First-principles data

ordered SnS$_{1.5}$Te$_{0.25}$Se$_{0.25}$ (R3m) was studied in B3LYP, where its calculated band gap E$_g$ equals 1.20 eV.
Within PBEsol, an ordered Mg$_{0.25}$Cd$_{0.75}$Se$_{0.5}$Te$_{0.5}$(11$\bar{2}$0) slab (P3m1) (slab thickness = 6.8 Å) is found to have a calculated band gap E$_g$ of 1.81 eV.
an Al$_5$InP$_6$(010) slab (Cm) (slab thickness = 5.9 Å) was studied in HSE06, where its calculated band gap E$_g$ equals 1.15 eV.
Within PW91, a (110)-oriented film of indium monobismuthide (ca. 10 Å thick, outermost bismuth exchanged for phosphorus) (remark: doubtful: the gap is so narrow that the bands may be crossed or inverted) is found to have a calculated band gap E$_g$ of 0.11 eV.
Fe$_3$CoPtNi (P3m1) was studied in revPBE, where its calculated band gap E$_g$ equals 0.00 eV.
Within PBE+D3, the (001) surface of rock-salt NaBr (Fm-3m) (8.9 Å film) is found to have a calculated band gap E$_g$ of 4.31 eV. In experiments on bulk NaBr (Fm-3m), the band gap is 7.4 eV.
SnGe$_5$ (C2/m) was studied in LAK, where its calculated band gap E$_g$ equals 0.00 eV.
Within PBE, ordered Mg$_{0.75}$Zn$_{0.25}$S (Pm$\bar{3}$m) (remark: doubtful: the gap is so narrow that the bands may be crossed or inverted) is found to have a calculated band gap E$_g$ of 0.13 eV.